DFT results

formula	space group	case	functional	remark	result
L12 Fe₃Al(111) slab	-	4.2 Å film	PBEsol	-	mean distance to the nearest neighbour 2.402 Å; distance between the film's outermost nuclei 2.648 Å; shortest distance between two atoms 2.343 Å
CoAuPb₄ intermetallic	#97	(100) slab, 6.9 Å film	LDA	-	mean distance to the nearest neighbour 2.651 Å; distance between the film's outermost nuclei 5.358 Å; shortest distance between two atoms 2.574 Å
TaW intermetallic	-	(100) film, about 8 Å thick, with Ti for the outermost Ta	PBE	-	mean distance to the nearest neighbour 2.689 Å; height between the outermost atoms 6.290 Å; distance from a replaced site to the nearest atom of the rest of the film 2.721 Å
CoRh intermetallic	#123	(110) slab, 3.8 Å film	PBE	doubtful	mean distance to the nearest neighbour 2.413 Å; distance between the film's outermost nuclei 1.814 Å; shortest distance between two atoms 2.319 Å
ferroelectric lithium tantalate(11-20) slab	#161	10.2 Å film	LDA	-	mean distance to the nearest neighbour 1.884 Å; distance between the film's outermost nuclei 9.479 Å; shortest distance between two atoms 1.785 Å
VMn	Pm-3m	(110) surface, 9.9 Å film	LDA	doubtful	mean distance to the nearest neighbour 2.383 Å; distance between the film's outermost nuclei 7.935 Å; shortest distance between two atoms 2.313 Å
gallium aluminum arsenide (GaAl₂As₃)	#44	(100) slab, 6.1 Å film	PBE	-	mean distance to the nearest neighbour 2.473 Å; distance between the film's outermost nuclei 4.553 Å; shortest distance between two atoms 2.454 Å
BiInPCl	#160	sheet, 2 layers	PBE+D3(BJ)	-	mean distance to the nearest neighbour 2.783 Å; height between the outermost atoms 12.64 Å; mean spacing of the layers 7.706 Å
Ga₄Al₂Se₃S₃	-	sheet	PBE	-	mean distance to the nearest neighbour 2.386 Å; height between the outermost atoms 5.005 Å; lattice constant a 3.721 Å; lattice constant b 19.29 Å; mean distance from Ga to its 4 nearest neighbours 2.450 Å; mean distance from Al to its 4 nearest neighbours 2.446 Å
BaCO3	C2/m	(100) surface, 13.5 Å film	PBEsol	-	mean distance to the nearest neighbour 1.561 Å; distance between the film's outermost nuclei 12.00 Å; shortest distance between two atoms 1.264 Å
Ni (nickel)	-	(001) film, about 9 Å thick, with Ru for the outermost Ni	PBEsol	-	mean distance to the nearest neighbour 2.449 Å; height between the outermost atoms 7.239 Å; distance from a replaced site to the nearest atom of the rest of the film 2.541 Å
Mg₂SSe(11-20) slab	#166	9.4 Å film	PBEsol	-	mean distance to the nearest neighbour 2.556 Å; distance between the film's outermost nuclei 7.877 Å; shortest distance between two atoms 2.450 Å
tantalum niobium carbide (TaNbC₂)	#12	(100) slab, 11.0 Å film	PBEsol	-	mean distance to the nearest neighbour 2.164 Å; distance between the film's outermost nuclei 9.478 Å; shortest distance between two atoms 2.070 Å
WMoTe4	C2/m	sheet, 1 layer	rev-vdW-DF2	-	mean distance to the nearest neighbour 2.730 Å; height between the outermost atoms 3.635 Å; lattice constant a 3.532 Å; lattice constant b 6.119 Å
magnesium zinc oxide (MgZnO₂)	-	(11-20) film, about 8 Å thick ({110} on the underlying cubic axes), with Ge for the outermost Mg	PBEsol	-	mean distance to the nearest neighbour 1.978 Å; height between the outermost atoms 6.187 Å; distance from a replaced site to the nearest atom of the rest of the film 2.010 Å
α-calcium digermanide(11-20) slab	-	4.0 Å film	PBEsol	-	mean distance to the nearest neighbour 2.580 Å; distance between the film's outermost nuclei 2.287 Å; shortest distance between two atoms 2.421 Å
niobium tungsten sulfide (NbWS₄)	#8	sheet, 2 layers	rev-vdW-DF2	-	mean distance to the nearest neighbour 2.426 Å; height between the outermost atoms 9.188 Å; mean spacing of the layers 6.030 Å
K₅Cl₃Br₂(11-20) slab	#166	9.0 Å film	PBEsol	-	mean distance to the nearest neighbour 3.060 Å; distance between the film's outermost nuclei 6.970 Å; shortest distance between two atoms 3.021 Å
Cu₃Al₂ intermetallic	-	(001) film, about 8 Å thick ({210} on the underlying cubic axes), with In for the outermost Al	PBEsol	-	mean distance to the nearest neighbour 2.450 Å; height between the outermost atoms 8.150 Å; distance from a replaced site to the nearest atom of the rest of the film 2.468 Å
WZ indium arsenide(11-20) slab	-	4.4 Å film	PBE	-	mean distance to the nearest neighbour 2.615 Å; distance between the film's outermost nuclei 2.700 Å; shortest distance between two atoms 2.615 Å
NbSeTe	P63mc	sheet, 2 layers	PBE+D3(BJ)	-	mean distance to the nearest neighbour 2.658 Å; height between the outermost atoms 10.11 Å; mean spacing of the layers 6.583 Å
TaWMo	Amm2	(010) surface, 9.0 Å film	r2SCAN	-	mean distance to the nearest neighbour 2.715 Å; distance between the film's outermost nuclei 6.766 Å; shortest distance between two atoms 2.679 Å
BiSb3Se3Te3	Cm	sheet, 2 layers	PBE+D3(BJ)	-	mean distance to the nearest neighbour 2.885 Å; height between the outermost atoms 17.55 Å; mean spacing of the layers 9.944 Å
In₃PAs₂(11-20) slab	#156	4.3 Å film	PBE	-	mean distance to the nearest neighbour 2.570 Å; distance between the film's outermost nuclei 2.811 Å; shortest distance between two atoms 2.511 Å
1T-tantalum disulfide	-	sheet, 2 layers	PBE+D3(BJ)	-	mean distance to the nearest neighbour 2.469 Å; height between the outermost atoms 8.887 Å; mean spacing of the layers 5.791 Å
NbTaAsP(010) slab	#7	9.6 Å film	r2SCAN	-	mean distance to the nearest neighbour 2.508 Å; distance between the film's outermost nuclei 8.803 Å; shortest distance between two atoms 2.392 Å
GaCuAsBr(11-20) slab	#160	6.1 Å film	PBE	-	mean distance to the nearest neighbour 2.402 Å; distance between the film's outermost nuclei 4.709 Å; shortest distance between two atoms 2.327 Å
Ni2Au	C2/m	(100) surface, 6.5 Å film	PBE	-	mean distance to the nearest neighbour 2.536 Å; distance between the film's outermost nuclei 4.396 Å; shortest distance between two atoms 2.468 Å
AlCu	-	(11-20) film, about 8 Å thick, with Sn for the outermost Al	PBEsol	-	mean distance to the nearest neighbour 2.486 Å; height between the outermost atoms 7.998 Å; distance from a replaced site to the nearest atom of the rest of the film 2.689 Å
TiTaRu2	P4/mmm	(110) surface, 4.3 Å film	PBEsol	-	mean distance to the nearest neighbour 2.551 Å; distance between the film's outermost nuclei 2.162 Å; shortest distance between two atoms 2.548 Å
RuPt intermetallic	#187	(11-20) slab, 8.2 Å film	r2SCAN	-	mean distance to the nearest neighbour 2.579 Å; distance between the film's outermost nuclei 6.787 Å; shortest distance between two atoms 2.475 Å
calcium copper phosphide (CaCuP)	#194	(11-20) slab, 4.0 Å film	PBE	-	mean distance to the nearest neighbour 2.427 Å; distance between the film's outermost nuclei 1.859 Å; shortest distance between two atoms 2.230 Å